DFT results

Y2Bi2Se3Te3 (No. 8), atomically thin sheet, 1 ML by r2SCAN+rVV10 -> calculated E_gap 1.67 eV
AlB3P4 (P-43m) by CHGNet 0.3.0 (machine-learned potential) -> volume 13.7 Å³/atom
GaAl3As4 (No. 6) by r²SCAN -> volume 22.8 Å³/atom
Mg4SnSi3N8 (No. 81), neutral V_N center (next to 1 Si), 32-atom supercell by GGA-PBEsol -> calculated largest gap near EF 1.893 eV, calculated E_gap (HOMO-LUMO) 0.036 eV
Sn2ZrPtS4Se4, sheet by HSE06@PBE -> VBM depth below vacuum 6.29 eV
NaNCO (No. 8) by GGA-PBE -> volume 14.9 Å³/atom
Mg2Zr3O8 (No. 186), neutral V_O center (next to 1 Mg and 3 Zr), 26-site supercell, all Δμ = 0 relative to the elemental phases by GGA-PBE -> defect formation energy 6.81 eV
orthorhombic IrSi by LDA -> DOS within ~0.2 eV of EF 0.401 states/eV per atom
BiSbO4 (Cmmm), neutral Bi vacancy, 24-atom cell by HSE -> calculated largest gap near EF 1.420 eV, calculated E_gap (HOMO-LUMO) 0.000 eV
β-InSe (No. 194), Sb_Se center, 1 of 16 replaced by PBEsol+D3(BJ) (remark: doubtful: it includes the strain energy of another functional's geometry) -> substitutional energy 1.93 eV
BN (No. 36), neutral V_B center, 32-atom simulation cell, -3% equibiaxial strain parallel to (10-10) by GGA-PBE -> cell spin magnetic moment 3 μ_B, max. atomic spin moment ms 0.673 μ_B
CaRbF3 (No. 221) by HSE06@PBE -> calculated E_gap 8.53 eV; vs measured: band gap 10.9 eV
TiSn2S3Se3 (P3m1), neutral Se-on-S antisite (site 2 of 3), 36-atom cell, from the pure elements by LDA (remark: doubtful: it includes the strain energy of another functional's geometry) -> defect formation energy 0.26 eV
Li2La2In11Ga (No. 42) by PET-OMat-S (machine-learned potential) -> volume 25.2 Å³/atom
SnSi2Ge3 (No. 119) by PET-OMat-S (machine-learned potential) -> polycrystalline shear modulus in the Voigt-Reuss-Hill approximation 38.64 GPa, isotropic Young's modulus in the Voigt–Reuss–Hill (VRH) scheme 95.36 GPa, C11 116.7 GPa, C12 21.78 GPa, C13 41.26 GPa, C33 95.73 GPa
Si3N4, (0001) thin film, around 7 angstroms thick, outermost nitrogen swapped out for arsenic by revPBE+D3(BJ) -> VBM depth below vacuum 5.16 eV
SnGeSi (No. 12), (001) facet, 5.3 Å layer with hydrogen surface passivation by GGA-PBEsol -> calculated smallest valence-to-conduction band gap at the same k-point 1.274 eV
FeAsS (No. 14) by GGA-PBE (remark: doubtful: it includes the strain energy of another functional's geometry) -> formation energy per atom -0.44 eV/atom
orthorhombic Ta2NiSe5, atomically thin sheet, 2-layer by PBE+D3(BJ) -> DOS within ~0.2 eV of EF 0.198 states/eV per atom
PbGeSi4 (No. 156), neutral V_Si center (site 2 of 4), 24-site supercell, all Δμ = 0 relative to the elemental phases by MACE-MPA-0 (machine-learned potential) -> defect formation energy -0.26 eV
YIn3N4 (No. 221), C_N center (next to 4 In and 2 Y), 1 of 16 replaced by GGA-PBE -> substitutional energy 3.06 eV
orthorhombic tridymite (SiO2) (No. 20), (110) facet, 4.4 Å thick layer by r²SCAN -> electron affinity 2.32 eV; vs measured: SiO2 (amorphous): electron affinity 0.9 eV (298 K)
antifluorite K2Se by PBE+D3 (remark: doubtful: it includes the strain energy of another functional's geometry) -> formation energy per atom -1.11 eV/atom; vs measured: formation enthalpy -372.6 kJ/mol
Mg2Zn2Te3Se (No. 160) by MACE-MPA-0 (machine-learned potential) -> polycrystalline shear modulus in the Voigt-Reuss-Hill approximation 16.57 GPa, isotropic Young's modulus in the Voigt–Reuss–Hill (VRH) scheme 43.85 GPa, C11 66.24 GPa, C12 30.54 GPa, C13 24.84 GPa, C33 78.59 GPa